Simulation summary

* silicon, silicon self-interstitial, charge +1, spin 1/2, about C3v symmetry, nucleus: Si with 4 Si at 2.38 to 2.39 Å, 2.79 Å from the atom with the most spin: HSE (remark: this charge is never the stable one; the isotropic part lacks core polarization) principal ²⁹Si hyperfine value (smallest in size) -91.1 MHz, principal ²⁹Si hyperfine value (middle in size) -92.4 MHz, principal ²⁹Si hyperfine value (largest in size) -92.4 MHz
* 4H-silicon carbide, boron in an interstitial position, 4H polytype, charge +2, spin 1/2, about C3v symmetry, nucleus: Si with 4 C at 1.88 to 1.91 Å, 3.93 Å from the atom with the most spin, mean of 3 alike: HSE (remark: the isotropic part lacks core polarization) principal ²⁹Si hyperfine value (smallest in size) -6.32 MHz, principal ²⁹Si hyperfine value (middle in size) -6.52 MHz, principal ²⁹Si hyperfine value (largest in size) -7.53 MHz
* alpha-quartz silicon dioxide, defect pair of a hafnium-on-silicon substitution and an oxygen-site vacancy, charge -1, spin 1/2, about C1 symmetry, nucleus: Si with 4 O at 1.58 to 1.63 Å, 3.23 Å from the atom with the most spin: HSE (remark: a lower, rearranged state exists; the isotropic part lacks core polarization) principal ²⁹Si hyperfine value (smallest in size) -11.1 MHz, principal ²⁹Si hyperfine value (middle in size) -11.8 MHz, principal ²⁹Si hyperfine value (largest in size) -14.0 MHz
* beta-Si3N4 (space group P63/m), O on N's site next to a vacancy of N, charge -1, spin 1/2, on the N site with 3 Si at a mean 1.73 Å and the N site with 3 Si at a mean 1.74 Å, about Cs symmetry, nucleus: Si with 3 N at 1.73 to 1.78 Å and 1 Si at 2.33 Å, 2.33 Å from the atom with the most spin, mean of 2 alike: HSE (remark: the isotropic part lacks core polarization) principal ²⁹Si hyperfine value (smallest in size) 28.4 MHz, principal ²⁹Si hyperfine value (middle in size) 34.6 MHz, principal ²⁹Si hyperfine value (largest in size) 40.0 MHz